Computed values

LDA predicts that a neutral O interstitial in B6PAs3Sb2 (P3m1) (48-atom cell, from the pure elements) (remark: doubtful: it includes the strain energy of another functional's geometry) has an E_form of -2.51 eV. r2SCAN predicts that a (11-20) slab of MgCdZn2Te4 (R3m, no. 160) (11.0 Å thick) has an ionisation energy of 5.58 eV. PBEsol gives a (110) slab of PdNi2Sn4 (C2/m, no. 12) (11.6 Å thick) an electronic DOS in a window of about ±0.2 eV centered on the Fermi energy of 0.564 states/eV per atom. r2SCAN+D3(BJ) predicts that K3BP2 (C2/c) (remark: doubtful: it includes the strain energy of another functional's geometry) has an E_f of -0.55 eV/atom. HISS gives a (11-20) slab of HfNbCS (P-6m2, no. 187) (5.0 Å thick) (remark: doubtful: it includes the strain energy of another functional's geometry) a surface energy of 2.30 J/m². PET-OMAD-S (machine-learned potential) gives a (010) slab of GaAlAsSb (Pmc2_1, no. 26) (21.6 Å thick) a surface energy of 0.47 J/m². HISS gives a freestanding sheet of CuF3 an ionisation energy of 12.71 eV. N12-SX gives a (010) slab of ordered Sc2S2.5Se0.5 (C2/m, no. 12) (5.5 Å thick) an ionisation energy of 5.62 eV.